Simulation summary

crystal  space group  case  theory  remark  result
wurtzite zinc(II) oxide  -  Na_Zn–Al_Zn pair, charge 0, atom: Na with 4 O at 2.16 to 2.23 Å, part of the defect  r2SCAN  -  ground-state Bader charge of Na 0.84 e
single interstitial Na atom in a-GeO2  -  charge +1, mean over cells  r2SCAN  a learned potential made the glass  Na Bader charge, transition-state configuration of migration 0.94 e; net spin moment at the migration saddle point 0 Bohr magnetons; distance between Na and the closest neighboring atom in the activated state of migration 2.40 Å; elastic strain energy of the glass network at the migration transition state 0.38 eV
W (wolfram)  Im-3m  Na_W  r2SCAN  -  net Bader charge of sodium 0.72 e; μ(Na) 0.0 Bohr magnetons; Ω_rel 1.5 Å3; shortest sodium-tungsten distance 2.79 Å
Na on Ta's site in amorphous Ta36Si14N50  -  mean over sites  r2SCAN  a learned potential made the glass  QB(Na) 0.81 e; volume of the Bader basin of Na 6.6 Å3; magnetic moment per Na atom 0.0 Bohr magnetons; nearest-neighbour distance from Na 2.23 Å
CoSi2 (cobalt disilicide)  Fm-3m  Na_Si  r2SCAN  -  net Bader charge of sodium 0.73 e; μ(Na) 0.0 Bohr magnetons; Ω_rel 8.3 Å3; shortest sodium-cobalt distance 2.41 Å; shortest sodium-silicon distance 2.74 Å
one Na atom on free-standing pristine hexagonal bilayer SiO2  -  where it lands  r²SCAN+rVV10  -  QB(Na) 0.73 e; Hirshfeld magnetic moment of Na 0.23 Bohr magnetons; total magnetization 1 Bohr magnetons; r_min(Na–O) 2.73 Å; r_min(Na–Si) 3.38 Å
an extra Na atom in amorphous CaMgSi2O6  -  charge +1, mean over cells' lowest sites  r2SCAN  a learned potential made the glass  QB(Na) 0.89 e; total magnetization 0 Bohr magnetons
Na on free-standing 1L h-BN with a V_B under +2% biaxial strain (tensile)  -  where it lands  r²SCAN+rVV10  -  QB(Na) 0.89 e; Hirshfeld magnetic moment of Na 0.01 Bohr magnetons; total magnetization 2 Bohr magnetons; r_min(Na–N) 2.33 Å